[r²SCAN+D3(BJ)] Mg6PtGa2 in P-62m, (10-10) surface, 20.1 Å film: vacuum work function = 3.9 eV
[vdW-DF3-opt1] tetragonal Cu8Ge in I4/mmm, no. 139, (100) surface plane, 3.8 Å thick film (remark: doubtful: it includes the strain energy of another functional's geometry): surface formation energy = 1.8 J/m^2
[TM] trigonal SrPtTeO6 in P312, no. 149, (11-20) surface plane, 5.2 Å thick film: conduction band minimum below the vacuum level = 5.8 eV
[DFT (r2SCAN)] monoclinic InGaNb2O8 in P2, no. 3: bulk modulus K = 198 GPa
[optB86b-vdW] tetragonal Pd4Si in P4/nbm, no. 125, (101) surface plane, 9.1 Å thick film: DOS near EF (about ±0.2 eV) = 0.437 states/eV per atom
[DFT (r2SCAN)] Ti2MoGe2Si4, slab cut parallel to the (001) plane, roughly 13 angstroms thick, using the ordered phase's crystallographic axes, outermost silicon atoms replaced by tin: computed band gap = 0.0 eV
[MACE-MPA-0 (machine-learned potential)] Ru2ZnO6 in P42/mnm (remark: without LO-TO splitting): highest-frequency Γ mode without LO–TO splitting = 625 cm^-1
[DFT (LDA)] low-temperature chromium triiodide, free-standing 2D crystal, 1 monolayer: net spin moment = 0.8 μB/atom
[rVV10] rhombohedral NiSeS in R-3m, no. 166 (remark: without LO-TO splitting): highest-frequency Γ mode without LO–TO splitting = 277 cm^-1
[DFT (r2SCAN)] CoAgAl3 in P3m1, Sn substituting for Al (8-fold site), 1 in 18: cell parameter a = 4.163 Å, lattice parameter c = 5.143 Å, average distance from the dopant site to its 8 nearest neighbors = 2.764 Å, relative change in volume per atom = 1.502 %
[MACE-MPA-0 (machine-learned potential)] rhombohedral KGdS2 in R-3m, no. 166, (11-20) surface plane, 4.0 Å thick film: surface formation energy = 0.6 J/m^2
[DFT-PBEsol] SrMgZn2Ge2, (11-20) film, about 9 Å thick (on the ordered crystal's own axes): vacuum work function = 3.3 eV
[DFT (r2SCAN)] cubic Rb2MgMnF6 in Fm-3m, no. 225, Au_Mg, 1 of 4 replaced: substitution energy E_sub = 8.7 eV
[DFT (r2SCAN)] rhombohedral Sc4PdZnGa2 in R-3m, no. 166: DOS near EF (about ±0.2 eV) = 0.478 states/eV per atom
[DFT (LDA)] orthorhombic ordered Sn0.1Ge0.2Si0.7 in Imm2, no. 44, Co_Si (site 4 of 7), 1 of 35 replaced (remark: doubtful: it includes the strain energy of another functional's geometry): substitution energy E_sub = 1.4 eV
[GAM] orthorhombic MgLa2Ir3Ge4 in C222, no. 21, Pb_Ge (site 1 of 3), 1 of 12 replaced: DOS near EF (about ±0.4 eV) = 0.669 states/eV per atom